kesterite Ag2ZnSiSe4, hole trapped by its own lattice distortion | r2SCAN (remark: no self-trapped carrier was found) | self-trapping energy 0.00 eV
AgCu2PSe4 (I-42m, #121), excess electron self-trapped as a small polaron | r2SCAN (remark: no self-trapped carrier was found) | self-trapping energy 0.00 eV
CdZnSe2 (R3m, #160), excess electron self-trapped as a small polaron | r2SCAN+rVV10 (remark: no self-trapped carrier was found) | self-trapping energy 0.00 eV
RhSbSe (P2_13, #198), excess electron self-trapped as a small polaron | r2SCAN (remark: no self-trapped carrier was found) | self-trapping energy 0.00 eV
AgMg2AlSe4 (I-42m, #121), hole trapped by its own lattice distortion | r2SCAN+rVV10 | self-trapping energy 0.11 eV | height of the level above the top of the valence band 0.47 eV | distortion energy E_dist 0.36 eV
SrTe3O8 (P42/m), self-trapped electron | r2SCAN | self-trapping energy 0.70 eV | Ec − Et 1.79 eV | distortion energy E_dist 1.09 eV
Cs2CdSn3Se8 (P2_12_12_1, #19), hole trapped by its own lattice distortion | r2SCAN+rVV10 | self-trapping energy 0.06 eV | height of the level above the top of the valence band 0.28 eV | distortion energy E_dist 0.22 eV
Na3AsS3 (P213), self-trapped hole | r2SCAN | self-trapping energy 0.67 eV | height of the level above the top of the valence band 1.53 eV | distortion energy E_dist 0.86 eV | migration barrier 0.27 eV